[r2SCAN] TiAu4 (C2/m), Co substituting for Ti, 1 in 6: lattice constant a = 9.199 Å, lattice constant b = 3.983 Å, lattice constant c = 6.502 Å, mean distance from the doped site to its 12 nearest neighbours = 2.861 Å, change in volume per atom = -0.452 %
[HISS] monoclinic Ca2 Hf1 O6 Pb1 (P2_1/c, #14), (010) slab, 5.8 Å slab: theoretical band gap = 3.93 eV
[HSE06] monoclinic F8 Sr1 Y2 (C2, #5), S_F defect (site 3 of 4), 1 of 24 replaced: theoretical widest gap near the Fermi level = 3.341 eV, theoretical gap between filled and empty levels = 2.828 eV, net spin moment of the cell = 1 μB, largest spin moment on one atom = 0.699 μB
[GAM] hexagonal K1 P1 Zn1 (P6_3/mmc, #194), (11-20) slab, 6.1 Å slab: ionization potential = 3.86 eV
[LDA] orthorhombic O5 Si2 Zn1 (Cmcm, #63): mean electron mass = 0.39 electron masses
[mBEEF] trigonal Cd1 S1 Te2 Zn2 (P3m1, #156), (11-20) slab, 6.4 Å slab (remark: doubtful: it includes the strain energy of another functional's geometry): surface energy = 0.32 J/m²
[r2SCAN] orthorhombic Ca1 Na1 O4 V1 (Cmcm, #63), Ti_V defect, 1 of 4 replaced: theoretical gap between filled and empty levels = 0.000 eV
[HSE06] tetragonal In1 Te4 Y5 (I4/m, #87), (100) slab, 9.6 Å slab: theoretical band gap = 0.00 eV